At the r²SCAN level, trigonal Sc₄V₂O₉ (No. 165) shows a calculated Eg of 0.58 eV.

According to r2SCANh, triclinic Mg₈Cd₁₅GeS₂₄ (No. 1) has a calculated Eg of 1.87 eV.

According to HSE06+D3, monoclinic In₂GeSe₄ (No. 12) has a calculated Eg of 0.52 eV.

According to r²SCAN, tetragonal Zr₈N₅ (No. 115) has a calculated Eg of 0.00 eV.

According to DD-r2SCANH with spin-orbit coupling, NaInAl2Te4 (I422) has a calculated Eg of 2.35 eV.

According to HSE, orthorhombic Mg₂WO₅ (No. 63) has a calculated Eg of 4.00 eV.

According to HSE, monoclinic InRe₄C₁₄O₁₄I₃ (No. 15) has a calculated Eg of 2.58 eV.

According to r2SCAN+D4, monoclinic TaNbS₄ (No. 6) has a calculated Eg of 0.22 eV.

According to HSE, orthorhombic Zr₁₅NbO₃₂ (No. 23) has a calculated Eg of 2.18 eV.

According to HSE, monoclinic Li₄CrO₅ (No. 15) has a calculated Eg of 2.56 eV.

According to r²SCAN, orthorhombic rubidium aluminate (RbAlO₂) (No. 61) has a calculated Eg of 4.81 eV.

At the HSE level, GaSi3C3N (Pm) shows a calculated Eg of 3.60 eV.

According to HSE, monoclinic Bi₃SbSe₆ (No. 8) has a calculated Eg of 0.67 eV.

At the r²SCAN level, tetragonal Ta₃Tc (No. 123) shows a calculated Eg of 0.00 eV.

At the HSE level, hexagonal Ra₃Se₂O₉ (No. 194) shows a calculated Eg of 3.90 eV.

In the lab, Bi2O3 (P21/c) shows a band gap of 2.85 eV (α, monoclinic). According to HSE06+D3, α-bismuth(III) oxide has a calculated Eg of 3.32 eV.